First-principles data

| crystal | space group | functional | result |
|---|---|---|---|
| tetragonal lanthanum orthoarsenate | I4<sub>1</sub>/amd | HSE | net spin moment 0.00 Bohr magnetons per atom |
| orthorhombic Al<sub>2</sub>Ba | Imma | r²SCAN | formation energy from the elements -0.29 eV per atom |